First-principles data

RS-DDH predicts that AlSbSe in P21/m has a calculated smallest direct gap of 2.180 eV.
LDA gives ZnGaF5 in Immm (remark: doubtful: it includes the strain energy of another functional's geometry) a formation energy of -2.61 eV per atom.